Simulation summary

Within r2SCAN0, Gd₃Ga₅O₁₂ garnet is found to have an elastic stiffness coefficient c33 of 307 GPa, an elastic stiffness coefficient c44 of 95.9 GPa and an elastic stiffness coefficient c66 of 95.9 GPa. Experimentally, Gd3Ga5O12 (Ia-3d) has a C44 of 90.3 GPa (garnet, single crystal, 293 K, sample labelled [110]).